First-principles data

The reaction O-[C2H5]* + MoO2Cl2 → O-MoO2Cl* + [C2H5]Cl at a full inhibitor layer of iodoethane (bound by EtI + H* → C2H5* + HI; 4.5 per nm²) on a-Al2O3 with a surface OH coverage of 7.2 per nm² (1.11 nm² surface unit cell) was studied in optB88-vdW//r2SCAN+rVV10 (remark: not checked against measurements; from a constrained structure, not a true saddle; one patch of a glass that a learned potential made; the slab has a lower form), where its energy of the transition state with respect to the separated reactants equals 0.45 eV and its activation energy E_a referenced to the adsorbed state equals 1.49 eV.

A vacancy of Al next to a vacancy of As in zinc-blende AlAs in F-43m (in its lowest form at each charge) was studied in DFT-r2SCAN (remark: not checked against measurements), where its transition level ε(+/0) measured from the VBM equals 0.40 eV, its pressure coefficient of ε(+1/0) − E_V equals -16 meV/GPa and its ∂(E_CBM − ε(+1/0))/∂P equals -3 meV/GPa.

single Ta atom on freestanding monolayer 1H-MoS2 with an O_S substitutional defect in the upper face (at the saddle point for penetration through the sheet) was studied in r2SCAN+rVV10, where its z coordinate relative to the sheet's mid-plane equals -1.20 Å, its net Bader charge of Ta equals 1.69 e, its local magnetic moment on the Ta atom from Hirshfeld partitioning equals 0.01 μ_B, its net spin moment equals 1 μ_B, its d_min(Ta–O) equals 2.13 Å and its d_min(Ta–S) equals 2.31 Å.

IrSb in P63/mmc (r2SCAN structure) was studied in LAK (remark: the lattice has imaginary phonons at 295 K in one or more functionals), where its specific Sharvin conductance, (0001) plane equals 0.782 ×10¹⁵ S/m², its specific Sharvin conductance, (10-10) plane equals 0.763 ×10¹⁵ S/m², its specific Sharvin conductance, (11-20) plane equals 0.738 ×10¹⁵ S/m² and its specific Sharvin conductance, (10-11) plane equals 0.740 ×10¹⁵ S/m².

the reaction MoO2Br2* + H* → MoO2Br* + HBr* on Si-terminated tetragonal MoSi2(112) was studied in optB88-vdW//rev-vdW-DF2 (remark: the same calculation in rev-vdW-DF2 missed its lab check), where its activation energy E_a (reference: reactants adsorbed separately) equals 1.29 eV.

Within r2SCAN+rVV10//rev-vdW-DF2, CpH adsorbed on Si-terminated IrSi(011) (axes b < a < c) (remark: the same calculation in rev-vdW-DF2 missed its lab check on binding energies) is found to have a Gibbs adsorption energy within the harmonic approximation at 200 °C and 10 Pa of -0.83 eV, a Gibbs adsorption energy within the harmonic approximation at 300 °C and 10 Pa of -0.54 eV and a Gibbs adsorption energy within the harmonic approximation at 400 °C and 10 Pa of -0.25 eV.

Sc-doped t-Hf0.5Zr0.5O2 (P42/nmc) with 6.25% cation substitution, 1.56% charge-compensating and 1.56% uncompensated O vacancies per O site (no applied stress, one SQS realization with cell contents Hf15Zr15Sc2O62) was studied in HSE06 on r2SCAN+rVV10 geometries (remark: not checked against measurements), where its highest occupied level relative to that of the polar Pca2_1 phase, aligned at the anions equals 0.48 eV and its conduction band minimum relative to that of the polar Pca21 phase (aligned at the anions) equals 0.51 eV.

Within HSE06 (partly with r2SCAN force constants) + T-matrix and Boltzmann transport, an As-for-Zn substitution in GaInZnO4 in R3m, rhombohedral (ordered structure, charge state +3, phonon-carrier scattering neglected, defect concentration 1×10²⁰ cm⁻³, directionally averaged) (remark: the same calculation in r2SCAN missed its lab check on dopants that give free carriers; the defect's scattering is probably a little low; the real, disordered material conducts heat much less well) is found to have a lattice thermal conductivity κ_L at 300 K including only the force-constant perturbation of the defect of 17.2 W m⁻¹ K⁻¹.

Within HSE06 on r2SCAN geometries, an O vacancy (charge +1; the missing O was bonded to 2 In and 2 Ga; nearest metals Ga at 1.8 Å, Ga at 2.1 Å, In at 2.2 Å, In at 2.5 Å and Zn at 3.3 Å) in In-Ga-Zn oxide (amorphous, 2:3:1 metal atomic ratio) (remark: not checked against measurements; a learned potential made the glass; this form is never the stable one in HSE06) is found to have a second-moment width √M_2 of the full In, Ga and H ESR hyperfine envelope of 96.4 mT, an overall ESR hyperfine broadening from In, Ga and H nuclei (standard deviation σ, single dominant nucleus excluded) of 30.8 mT and a PR_spin (fraction of cell, ≈170 atoms) of 0.038.

the reactant complex of the gas-phase abstraction Ru(C2H5)Cp(CO)2 + Cl → Ru(C2H4)Cp(CO)2 + HCl (S = 1/2) was studied in ωB97M-V//ωB97X-D3(BJ) (remark: not checked against measurements), where its ΔH(298 K) relative to separated reactants equals -83.9 kJ/mol.

the isolated neutral La–W diatomic system (lowest state found, classical two-body scattering using the repulsive portion of V(R), COM collision energy) was studied in scalar-relativistic LDA (remark: not checked against measurements), where its transport cross-section σ_tr at E = 100 eV equals 5.39 Å², its transport cross-section σ_tr at E = 300 eV equals 3.65 Å², its transport cross-section σ_tr at E = 1000 eV equals 2.16 Å² and its transport cross-section σ_tr at E = 3000 eV equals 1.22 Å².

amorphous-phase Mo80P20 (generated by melt quenching) was studied in r2SCAN on PBEsol geometries (remark: a learned potential made the glass), where its Fermi-level density of states equals 0.69 states/(eV atom).

Within PBEsol ΔSCF on r2SCAN+rVV10 geometries, a Zn atom (bonded to 2 Cl, and to 2 O of the surface) of intact adsorbed ZnCl2 on α-cristobalite SiO2 (101) with silanol number α_OH = 4.9 nm⁻² (single silanols) (adsorbed at an areal density of 0.61/nm²) (remark: not checked against measurements) is found to have a ΔE_B(Zn 2p3/2) relative to Zn bound to 2 Cl in ZnCl2(g) of -2.45 eV.

the ionization equilibrium [MnF(H2O)5]⁺ ⇌ H⁺ + [MnF(OH)(H2O)4] in aqueous media was studied in ωB97M-V/C-PCM//B3LYP-D4 with no outer waters and a literature proton hydration energy (remark: the same calculation in ωB97M-V/SMD missed its lab check), where its pKa (25 °C) equals 12.2.

Within ωB97M-V//ωB97X-D3(BJ), gas-phase bond cleavage in AlHCl2⁻ yielding AlCl2 + H⁻ (remark: not checked against measurements) is found to have an E_diss at 0 K of 3.68 eV.

Within B3LYP-D4/C-PCM, the first transition state in the aqueous cleavage of the Ge-O bond of GeCl3-OGeH3 (a cluster model of GeO2) by HF with H3O⁺ (3 further explicit waters, etchant at 1 mol/L, its parts already together, associative path; at this point: Ge-F forms and H transfer) is found to have a Ge(central)–O(leaving) bond length of 1.760 Å, an imag. freq. (abs. value) of 168 1/cm, a length of the forming Ge–F bond of 2.412 Å and a ∠(incoming group···central atom–leaving group) of 79 deg.

Within r2SCAN ΔSCF on r2SCAN+rVV10 geometries, a C atom (in C5MoO5; bonded to O and Mo; one of 5 alike) of the adsorbed product of the step Mo(CO)6 → Mo(CO)5* + CO* on bare Al(111) surface (adsorbed at an areal density of 0.91/nm²) (remark: not checked against measurements; the product may have lower forms) is found to have a chemical shift ΔE_b of the C 1s photoelectron line after adding the work function of the surface without adsorbates, taking C attached to O and Mo in gas-phase Mo hexacarbonyl as zero of -3.07 eV, an initial-state part of the C 1s shift (relative to C bonded to O and Mo in gaseous hexacarbonylmolybdenum, after adding the adsorbate-free surface's work function) of -0.33 eV and a final-state (screening) part of the C 1s shift (relative to C bonded to O and Mo in gaseous hexacarbonylmolybdenum, after adding the adsorbate-free surface's work function) of -2.74 eV.

Within ωB97M-V//ωB97X-D3(BJ), gaseous HOCl (name: hypochlorous acid) (remark: not checked against measurements) is found to have a vertical ionization energy of 11.18 eV, an IE_ad of 10.96 eV, an adiabatic electron affinity EA_ad (anion fragments into a weakly bound complex) of 1.97 eV and a VDE (anion optimizes to a loose complex of fragments) of 4.46 eV.

the reaction SiH3N(CH3)2* → SiH2N(CH3)2* + H* on Co/Si-terminated CoSi(100) precovered with 1.3 iPr-amd per nm² (1.56 nm² cell, iPr-amd: N,N'-diisopropylacetamidinate) was studied in harmonic transition-state theory on RPBE//rev-vdW-DF2 (remark: may be too fast, as any rise to the separated fragments isn't counted), where its log10 of the reactive sticking coefficient at 300 °C, neglecting site blocking by the layer equals -12.2.

the reaction Ti(cyclo[CCHCHCHCH])(Cp)* → Ti(Cp)* + cyclo[CCHCHCHCH]* on Al-terminated Al3Ti(110) was studied in rev-vdW-DF2, where its breaking Ti-C bond distance at the TS equals 3.30 Å, its modulus of the imaginary harmonic frequency of the transition structure on a rigid slab equals 83 1/cm, its net Bader charge of the adsorbate at the transition state equals -0.94 e and its ZPE difference between transition state and initial state equals -0.03 eV.

the reaction Al(CH3CH(CH2)CH3)2(N(CH3)2)* → Al(CH3CH(CH2)CH3)(N(CH3)2)* + CH3CH(CH2)CH3* on Al-terminated γ-TiAl(110) was studied in harmonic transition-state theory on rev-vdW-DF2 (remark: this method missed its lab check on barriers), where its log₁₀ of the forward rate constant k_f (s⁻¹) at 200 °C equals 11.8, its log₁₀ of the forward rate constant k_f (s⁻¹) at 300 °C equals 12.0, its log₁₀ of the forward rate constant k_f (s⁻¹) at 400 °C equals 12.0, its 300 °C reverse rate constant per site at unit coverages, log10(k/s⁻¹) equals 7.9 and its base-10 logarithm of the reactive sticking coefficient at 300 °C equals 0.0.

Within HSE06//r2SCAN+rVV10, the 4H-SiC(0001) surface with one OH on every topmost Si atom, after substitution of Cl for 3.1 OH per nm² (surface unit cell of 0.98 nm²) (remark: on the hexagonally stacked one of this polytype's two terraces; r2SCAN+rVV10 missed its lab check on level shifts; the starting surface has a lower form) is found to have a modification-induced vacuum level shift, measured against the potential deep inside the slab of 0.39 eV.

The reaction O-H* + MoOCl4 → O-MoCl4(OH)* on TiN(111) with a full monolayer of O at the next-layer N lattice sites and 1/3 ML H bonded to O (0.93 nm² surface unit cell) was studied in rev-vdW-DF2//r2SCAN+rVV10 (remark: not checked against measurements), where its reaction energy with the products still adsorbed, referenced to the separated reactants equals -0.96 eV.

A Cu-for-Si substitution in Si2N2O in Cmc21, orthorhombic (charge +1, spin 2, about C1 symmetry, nucleus: Si with 1 O at 1.61 Å and 3 N at 1.71 to 1.74 Å, 3.15 Å from the atom with the most spin, mean of 2 alike) was studied in DFT-HSE06 (remark: the isotropic part lacks core polarization), where its weakest principal silicon-29 hyperfine coupling equals 7.09 MHz, its middle principal silicon-29 HFC value by magnitude equals 7.65 MHz and its largest-magnitude principal component of A(²⁹Si) equals 8.04 MHz.